{"compound": "Fe3Ru3Si4Y2", "space_group": "P2/m", "method": "DFT (PBEsol)", "density [g/cm³]": 7.177, "mean distance to the nearest neighbour [Å]": 2.456, "lattice constant a [Å]": 5.158, "lattice constant b [Å]": 7.261, "lattice constant c [Å]": 5.296, "β of the conventional cell [°]": 117.4}
{"compound": "MgTe2Zn", "space_group": "R3m", "method": "DFT (PBE)", "density [g/cm³]": 4.476, "mean distance to the nearest neighbour [Å]": 2.715, "lattice constant a [Å]": 4.479, "lattice constant c [Å]": 22.10, "mean distance from the Te site to its 4 nearest neighbours [Å]": 2.750}
{"compound": "O3SrTi", "space_group": "R3m", "method": "DFT (PBE)", "density [g/cm³]": 4.939, "mean distance to the nearest neighbour [Å]": 2.058, "lattice constant a [Å]": 5.581, "lattice constant c [Å]": 6.860, "shortest distance from Ti to another atom [Å]": 1.898, "expt.": "O3SrTi (tausonite, cubic perovskite, Pm-3m): density 5.12 g/cm³"}
{"compound": "F6O4PbZr3", "space_group": "Fm-3m", "system": "-0.75% biaxial strain parallel to (001)", "method": "DFT (PBEsol)", "density [g/cm³]": 6.804, "mean distance to the nearest neighbour [Å]": 2.171, "shortest distance from Pb to its first shell of neighbours [Å]": 2.520, "longest distance from Pb to its first shell of neighbours [Å]": 2.520, "strain normal to the (001) plane [%]": 0.792}
{"compound": "K2Te", "space_group": "Fm-3m", "system": "-0.5% biaxial strain parallel to (110)", "method": "DFT (PBE)", "density [g/cm³]": 2.458, "mean distance to the nearest neighbour [Å]": 3.554, "shortest distance from Te to its first shell of neighbours [Å]": 3.554, "longest distance from Te to its first shell of neighbours [Å]": 3.567, "strain normal to the (110) plane [%]": 0.388, "expt.": "unstrained K2Te (fluorite, Fm-3m): density 2.51 g/cm³ (X-ray)"}
{"compound": "LiYZn4Ge4", "space_group": "P4mm", "method": "DFT (PBEsol)", "density [g/cm³]": 5.921, "mean distance to the nearest neighbour [Å]": 2.569, "lattice constant a [Å]": 4.141, "lattice constant c [Å]": 10.60, "mean distance from the Y site to its 16 nearest neighbours [Å]": 3.262}
{"compound": "BaLiNbO6Ti", "space_group": "F-43m", "method": "r2SCAN meta-GGA", "density [g/cm³]": 5.080, "mean distance to the nearest neighbour [Å]": 2.141, "lattice constant a [Å]": 7.928, "mean distance from the Li site to its 12 nearest neighbours [Å]": 2.803}
{"compound": "Ge2O6Zr", "space_group": "C222", "method": "DFT (PBEsol)", "density [g/cm³]": 3.170, "mean distance to the nearest neighbour [Å]": 1.763, "lattice constant a [Å]": 5.450, "lattice constant b [Å]": 10.24, "lattice constant c [Å]": 6.242, "mean distance from the Zr site to its 4 nearest neighbours [Å]": 1.943}
{"compound": "AlGa3N2P2", "space_group": "P3m1", "method": "DFT (PBEsol)", "density [g/cm³]": 4.358, "mean distance to the nearest neighbour [Å]": 2.083, "lattice constant a [Å]": 3.508, "lattice constant c [Å]": 11.66, "mean distance from the N site to its 4 nearest neighbours [Å]": 2.059}
{"compound": "AlAs4Ga3", "space_group": "Cm", "method": "DFT-LDA", "density [g/cm³]": 5.025, "mean distance to the nearest neighbour [Å]": 2.428, "lattice constant a [Å]": 14.74, "lattice constant b [Å]": 3.960, "lattice constant c [Å]": 6.852, "β of the conventional cell [°]": 117.7}
{"compound": "NbO5W", "space_group": "I4mm", "method": "r2SCAN meta-GGA", "density [g/cm³]": 4.623, "mean distance to the nearest neighbour [Å]": 1.868, "lattice constant a [Å]": 5.237, "lattice constant c [Å]": 9.344, "mean distance from the Nb site to its 5 nearest neighbours [Å]": 1.936}
{"compound": "Ge3N8Zr3", "space_group": "R3", "method": "DFT (PBEsol)", "density [g/cm³]": 5.743, "mean distance to the nearest neighbour [Å]": 1.906, "lattice constant a [Å]": 9.408, "lattice constant c [Å]": 6.830, "mean distance from the Zr site to its 4 nearest neighbours [Å]": 2.114}
{"compound": "AlGaN2", "space_group": "P3m1", "method": "DFT (PBEsol)", "density [g/cm³]": 4.741, "mean distance to the nearest neighbour [Å]": 1.909, "lattice constant a [Å]": 3.146, "lattice constant c [Å]": 5.096, "mean distance from the Al site to its 4 nearest neighbours [Å]": 1.904}
{"compound": "CGeSn2", "space_group": "P3m1", "method": "DFT (PBEsol)", "density [g/cm³]": 6.173, "mean distance to the nearest neighbour [Å]": 2.328, "lattice constant a [Å]": 3.893, "lattice constant c [Å]": 26.40, "mean distance from the Sn site to its first shell of neighbours [Å]": 2.345}
{"compound": "WSiO4", "space_group": "P4/mmm", "system": "at 5 GPa", "method": "DFT (PBEsol)", "density [g/cm³]": 8.766, "mean distance to the nearest neighbour [Å]": 2.016, "mean distance from the W site to its 4 nearest neighbours [Å]": 2.077}
{"compound": "AlInO3", "space_group": "R-3", "method": "DFT (PBE)", "density [g/cm³]": 5.792, "mean distance to the nearest neighbour [Å]": 1.956, "lattice constant a [Å]": 5.154, "lattice constant c [Å]": 14.19, "mean distance from the In site to its 6 nearest neighbours [Å]": 2.222}
{"compound": "BBe2O6V", "space_group": "R3", "method": "DFT (PBEsol)", "density [g/cm³]": 3.342, "mean distance to the nearest neighbour [Å]": 1.508, "lattice constant a [Å]": 4.581, "lattice constant c [Å]": 14.42, "mean distance from the Be site to its 6 nearest neighbours [Å]": 2.095}
{"compound": "zinc-blende GaSb", "space_group": "F-43m", "system": "-2.4% uniaxial strain along [001]", "method": "DFT-LDA", "density [g/cm³]": 5.774, "mean distance to the nearest neighbour [Å]": 2.616, "shortest distance from Ga to its first shell of neighbours [Å]": 2.616, "longest distance from Ga to its first shell of neighbours [Å]": 2.616, "mean transverse strain [%]": 0.795, "expt.": "unstrained GaSb (zincblende, F-43m): density 5.614 g/cm³"}
{"compound": "BaFeSnTe4", "space_group": "I-4", "method": "DFT (PBE)", "density [g/cm³]": 5.093, "mean distance to the nearest neighbour [Å]": 2.780, "lattice constant a [Å]": 8.768, "lattice constant c [Å]": 6.975, "mean distance from the Fe site to its 4 nearest neighbours [Å]": 2.619}
{"compound": "HfN8Si5", "space_group": "I-4", "method": "DFT (PBE)", "density [g/cm³]": 4.775, "mean distance to the nearest neighbour [Å]": 1.768, "lattice constant a [Å]": 6.712, "lattice constant c [Å]": 6.654, "mean distance from the Hf site to its 4 nearest neighbours [Å]": 2.001}
{"compound": "HfSi2Zr", "space_group": "Pmmm", "method": "DFT (PBE)", "density [g/cm³]": 7.525, "mean distance to the nearest neighbour [Å]": 2.733, "lattice constant a [Å]": 3.819, "lattice constant b [Å]": 3.912, "lattice constant c [Å]": 4.813, "mean distance from the Hf site to its 12 nearest neighbours [Å]": 2.969}
{"compound": "cubic Rb2Se", "system": "+0.8% biaxial strain parallel to (110)", "method": "DFT (PBE)", "density [g/cm³]": 3.071, "mean distance to the nearest neighbour [Å]": 3.515, "shortest distance from Rb to its first shell of neighbours [Å]": 3.515, "longest distance from Rb to its first shell of neighbours [Å]": 3.539, "strain normal to the (110) plane [%]": -0.672, "expt.": "unstrained Rb2Se (Fm-3m): density 3.22 g/cm³"}
{"compound": "Suzuki phase F8Li6Mg", "system": "-1% biaxial strain parallel to (110)", "method": "DFT (PBEsol)", "density [g/cm³]": 2.702, "mean distance to the nearest neighbour [Å]": 1.981, "shortest distance from F to its first shell of neighbours [Å]": 1.935, "longest distance from F to its first shell of neighbours [Å]": 2.047, "strain normal to the (110) plane [%]": 0.523}
{"compound": "CsMnP", "space_group": "P4/nmm", "system": "spins alternating (110) planes", "method": "DFT (PBEsol)", "density [g/cm³]": 3.934, "mean distance to the nearest neighbour [Å]": 2.663}
{"compound": "Zn3SSeTe", "space_group": "P3m1", "method": "r2SCAN meta-GGA", "density [g/cm³]": 6.188, "mean distance to the nearest neighbour [Å]": 2.644, "lattice constant a [Å]": 3.779, "lattice constant c [Å]": 9.436, "mean distance from the Zn site to its 6 nearest neighbours [Å]": 2.693}
{"compound": "CaF2", "space_group": "Fm-3m", "system": "+2% biaxial strain parallel to (001)", "method": "DFT (PBEsol)", "density [g/cm³]": 3.154, "mean distance to the nearest neighbour [Å]": 2.373, "shortest distance from Ca to its first shell of neighbours [Å]": 2.373, "longest distance from Ca to its first shell of neighbours [Å]": 2.373, "strain normal to the (001) plane [%]": -1.095, "expt.": "unstrained CaF2 (CaF2 type, Fm-3m): density 3.18 g/cm³"}
{"compound": "CSi3Sn4", "space_group": "P3m1", "method": "r2SCAN meta-GGA", "density [g/cm³]": 4.795, "mean distance to the nearest neighbour [Å]": 2.433, "lattice constant a [Å]": 4.080, "lattice constant c [Å]": 13.72, "mean distance from the Sn site to its first shell of neighbours [Å]": 2.575}
{"compound": "AgCoCu", "space_group": "P3m1", "method": "DFT (PBEsol)", "remark": "not the ground state", "density [g/cm³]": 9.836, "mean distance to the nearest neighbour [Å]": 2.532, "lattice constant a [Å]": 2.636, "lattice constant c [Å]": 6.464, "mean distance from the Ag site to its 12 nearest neighbours [Å]": 2.677}
{"compound": "KLiO6Ta2", "space_group": "R3m", "method": "r2SCAN meta-GGA", "density [g/cm³]": 5.442, "mean distance to the nearest neighbour [Å]": 1.925, "lattice constant a [Å]": 5.711, "mean distance from the Ta site to its 3 nearest neighbours [Å]": 1.819}
{"compound": "cubic perovskite Br3CsPb", "system": "[110] axis strained uniaxially by +1.5%", "method": "r2SCAN meta-GGA", "density [g/cm³]": 4.592, "mean distance to the nearest neighbour [Å]": 3.206, "shortest distance from Br to its first shell of neighbours [Å]": 2.965, "longest distance from Br to its first shell of neighbours [Å]": 2.974, "mean transverse strain [%]": -0.545, "expt.": "unstrained Br3CsPb (orthorhombic, Pnma): density 4.86 g/cm³"}
{"compound": "S", "space_group": "P3221", "method": "DFT (PBEsol)", "density [g/cm³]": 2.137, "mean distance to the nearest neighbour [Å]": 2.069, "lattice constant c [Å]": 4.387, "mean distance from the S site to its 6 nearest neighbours [Å]": 2.968, "expt.": "S (α, orthorhombic, Fddd): density 2 g/cm³"}
{"compound": "L12 FePd3", "method": "DFT (PBEsol)", "density [g/cm³]": 11.13, "mean distance to the nearest neighbour [Å]": 2.705, "lattice constant a [Å]": 3.825, "mean distance from the Pd site to its 12 nearest neighbours [Å]": 2.705, "expt.": "a = 3.853 Å (AuCu3 type, partially ordered, 9% Pd on Fe sites, X-ray powder diffraction)"}